Calculated properties

With PBEsol, we obtain for GaBSi4P2 [I-4] a longitudinal speed of sound in a polycrystal of 8.026 km/s, a transverse speed of sound in a polycrystal of 4.849 km/s and an elastic Debye temperature of 616.4 K.
Calculations on ordered MnP0.5As0.5 [Pmn2_1] with PBEsol yield a longitudinal speed of sound in a polycrystal of 6.782 km/s, a transverse speed of sound in a polycrystal of 4.005 km/s and an elastic Debye temperature of 569.1 K.
With PBEsol, we obtain for IrRhPt4Al8 [P2/m] a longitudinal speed of sound in a polycrystal of 5.444 km/s, a transverse speed of sound in a polycrystal of 3.018 km/s and an elastic Debye temperature of 405.4 K.
With PBEsol, we obtain for Sc3Ni3Li2ZnAl3 [Imm2] a longitudinal speed of sound in a polycrystal of 6.198 km/s, a transverse speed of sound in a polycrystal of 3.457 km/s and an elastic Debye temperature of 472.1 K.
Calculations on Mn2Rh3Ge [Cmmm] with r²SCAN yield a longitudinal speed of sound in a polycrystal of 5.617 km/s, a transverse speed of sound in a polycrystal of 3.018 km/s and an elastic Debye temperature of 417.1 K.
Calculations on AgIrAu10 [P-1] with PBEsol yield a longitudinal speed of sound in a polycrystal of 3.452 km/s, a transverse speed of sound in a polycrystal of 1.318 km/s and an elastic Debye temperature of 174.1 K.
With PET-OMat-S (machine-learned potential), we obtain for In4Ga4Al4P11N [Fmm2] a longitudinal speed of sound in a polycrystal of 5.844 km/s, a transverse speed of sound in a polycrystal of 3.319 km/s and an elastic Debye temperature of 395.2 K.
With MACE-MPA-0 (machine-learned potential), we obtain for ZrFe2Al [Immm] a longitudinal speed of sound in a polycrystal of 5.966 km/s, a transverse speed of sound in a polycrystal of 3.458 km/s and an elastic Debye temperature of 472.6 K.
With PBEsol, we obtain for Hf5ZrFeAs2 [Amm2] a longitudinal speed of sound in a polycrystal of 4.576 km/s, a transverse speed of sound in a polycrystal of 2.578 km/s and an elastic Debye temperature of 324.3 K.
Calculations on SnGeSi4C4 [Cm] with PET-MAD-S 1.6 (machine-learned potential) yield a longitudinal speed of sound in a polycrystal of 8.502 km/s, a transverse speed of sound in a polycrystal of 5.178 km/s and an elastic Debye temperature of 723.3 K.
With HISS, we obtain for Rb3NbSeSTe2 [Cm] a longitudinal speed of sound in a polycrystal of 2.304 km/s, a transverse speed of sound in a polycrystal of 1.187 km/s and an elastic Debye temperature of 115.8 K.
Calculations on LaYAgZn [F-43m] with MACE-MPA-0 (machine-learned potential) yield a longitudinal speed of sound in a polycrystal of 3.486 km/s, a transverse speed of sound in a polycrystal of 1.778 km/s and an elastic Debye temperature of 201.0 K.